r2SCAN+rVV10 gives Cs2PdBr4 in P42/mnm (remark: the crystal is unstable) an energy required to release solid Br of 0.64 eV per Br atom. r2SCAN+U gives Pb5Mn2O9 in Cm a ΔE_f of -1.4 eV atom⁻¹.